DFT results

At the r2SCAN+SOC level, Ca5Tl4Sn (space group P4/mmm) shows an electronic density of states near the Fermi level (within about 0.2 eV) of 0.476 states/eV per atom.

At the PBEsol level, BaLuTe2H (space group P4/mmm) shows a ΔHf of -1.21 eV/atom.

At the r2SCAN level, RuFeP4 (space group P2/m) ((001) in-plane biaxial strain of +2%) shows an effective mass of electrons of 1.17 mₑ.

According to rVV10, CdSnSSe (space group Pmm2) (at 8 GPa) has an average volume per atom of 21.8 Å3/atom.

At the OFR2 level, Pt7Ni4 (space group P-1) shows a total magnetic moment per atom of 0.47 μ_B/atom.

According to HSE06, LiAlSiGeO6 (space group P2) ((010) in-plane biaxial strain of +0.5%) has an effective mass of electrons of 0.51 mₑ.

According to r2SCAN, CaCu2Al (space group R-3m) has an elastic-constant Debye temperature TD of 354.8 K.

At the PBEsol+DMFT level, In2CuO4 (space group I4/mmm) shows a largest lasting magnetic moment of any d shell in the paramagnetic regime of 0.487 μ_B, a max. d-shell μ_inst of 0.864 μ_B and a mass enhancement factor of 4.652.

At the vdW-DF3-opt1 level, SnPtS3Te (space group P3m1) shows an electronic density of states near the Fermi level (within about 0.2 eV) of 0.259 states/eV per atom.

At the MS-B86bl level, Ag7Al (space group P-1) shows a calculated bandgap of 0.00 eV.

At the HSE06 level, ZrTiC2 (space group P-3m1) shows a calculated bandgap of 0.00 eV.

At the PBEsol level, BeHg2Te3 (space group Cmc21) shows a calculated bandgap of 0.43 eV.

According to PET-MAD-S 1.6 (machine-learned potential), In3Ga3P5As (space group P3m1) has a lowest zone-center optical phonon frequency (negative if imaginary) of 36.85 cm⁻¹.

At the LDA level, SiP2O6F2 (space group P-3) (remark: doubtful) shows a harmonic average of the effective mass of holes over crystal directions of 2.551 mₑ.

At the LDA level, Li3SbS3 (lithium thioantimonate(III)) (space group R-3) ((0001) in-plane biaxial strain of +1%) shows a harmonic average of the effective mass of holes over crystal directions of 0.914 mₑ.

At the PBEsol level, Al2PbZrO6 (space group R3) (R3 ordering, 54% unlike pairs) shows an energy measured from that of the R3 ordering with an unlike-pair fraction of 100% of 17.55 meV per atom.